3C-SiC, vanadium incorporated on the Si sublattice, charge +1, no free-carrier scattering, 1e20 defects/cm³
functional: PBEsol (partly with r2SCAN force constants) + T-matrix and Boltzmann transport
remark: the same calculation in r2SCAN missed its lab check on dopants that give free carriers; the defect's scattering is probably a little low; may not be converged in the phonon mesh; from a small supercell, whose images affect the defect strongly
relative decrease in lattice thermal conductivity κL at 300 K: 45 %
defect contribution to the thermal resistivity at 300 K: 1.7 m K/kW

rhombohedral zinc indium gallium oxide (ZnInGaO4) (space group R3m), oxygen vacancies, ordered model, (1 Zn + 3 In)-coordinated O site, charge +2, no free-carrier scattering, 1e20 defects/cm³, averaged over directions
functional: PBEsol (partly with r2SCAN force constants) + T-matrix and Boltzmann transport
remark: the same calculation in r2SCAN missed its lab check on dopants that give free carriers; the defect's scattering is probably a little low; the real, disordered material conducts heat much less well; probably a little high, from the phonon mesh; a lower structure may have been missed; this charge state may not be the stable one
relative decrease in lattice thermal conductivity κL at 300 K: 19 %
defect contribution to the thermal resistivity at 300 K: 9.8 m K/kW

β-Ga2O3 (space group C2/m), point defect Al_Ga, tetrahedral Ga site, neutral, 1e20 defects/cm³, averaged over directions
functional: HSE06 (partly with r2SCAN force constants) + T-matrix and Boltzmann transport
remark: the same calculation in r2SCAN missed its lab check; probably a little high, from the phonon mesh
relative decrease in lattice thermal conductivity κL at 300 K: 3.6 %
defect contribution to the thermal resistivity at 300 K: 2.3 m K/kW

ZB InP, point defect Au_In, charge -2, no free-carrier scattering, 1e20 defects/cm³
functional: r2SCAN + T-matrix and Boltzmann transport
remark: this method missed its lab check on dopants that give free carriers; the defect's scattering is probably a little low
relative decrease in lattice thermal conductivity κL at 300 K: 66 %
defect contribution to the thermal resistivity at 300 K: 30 m K/kW

diamond cubic Si, point defect C_Si, neutral, 1e20 defects/cm³
functional: r2SCAN + T-matrix and Boltzmann transport
remark: this method missed its lab check
relative decrease in lattice thermal conductivity κL at 300 K: 27 %
defect contribution to the thermal resistivity at 300 K: 2.3 m K/kW

diamond (C), point defect Au_C, neutral, 3 unpaired electrons, 1e20 defects/cm³
functional: r2SCAN + T-matrix and Boltzmann transport
remark: this method missed its lab check; leaves out scattering by the defect's spin or reorientation
relative decrease in lattice thermal conductivity κL at 300 K: 81 %
defect contribution to the thermal resistivity at 300 K: 1.8 m K/kW

c-In2O3, point defect Cu_i, charge +1, no free-carrier scattering, 1e20 defects/cm³
functional: r2SCAN + T-matrix and Boltzmann transport
remark: this method missed its lab check on dopants that give free carriers; the defect's scattering is probably a little low; rough, as an atom is too loosely held to be harmonic
relative decrease in lattice thermal conductivity κL at 300 K: 45 %
defect contribution to the thermal resistivity at 300 K: 60 m K/kW

c-BN, point defect O_i, neutral, 1e20 defects/cm³
functional: HSE06 (partly with r2SCAN force constants) + T-matrix and Boltzmann transport
remark: the same calculation in r2SCAN missed its lab check; from a small supercell, whose images affect the defect strongly
relative decrease in lattice thermal conductivity κL at 300 K: 49 %
defect contribution to the thermal resistivity at 300 K: 1.1 m K/kW

zinc-blende GaAs (space group F-43m), Sn on As's site, charge -1, no free-carrier scattering, 1e20 defects/cm³
functional: r2SCAN + T-matrix and Boltzmann transport
remark: this method missed its lab check on dopants that give free carriers; the defect's scattering is probably a little low
relative decrease in lattice thermal conductivity κL at 300 K: 26 %
defect contribution to the thermal resistivity at 300 K: 8.4 m K/kW

wurtzite GaN, point defect B_Ga, neutral, 1e20 defects/cm³, averaged over directions
functional: r2SCAN + T-matrix and Boltzmann transport
remark: this method missed its lab check
relative decrease in lattice thermal conductivity κL at 300 K: 36 %
defect contribution to the thermal resistivity at 300 K: 2.3 m K/kW